DFT results

Ti3Si2GeN8 (No. 8) (under 10 GPa pressure) was studied in DD-r2SCANH, where its theoretical band gap equals 2.2 eV.
Within HSE06 hybrid DFT, silica (No. 182) (-1% uniaxial strain parallel to [1-100]) is found to have a theoretical band gap of 7.3 eV. Measurements on unstrained SiO2 (amorphous, fused silica) find a band gap of 9.0 eV (298 K).
Bi2NiMn6 (No. 189) (biaxial ε_∥ = -1%, (10-10) plane) was studied in HSE03, where its theoretical band gap equals 0.0 eV.
Within r2SCAN meta-GGA, Al2Sc2YN5 (No. 139) is found to have a theoretical band gap of 0.4 eV.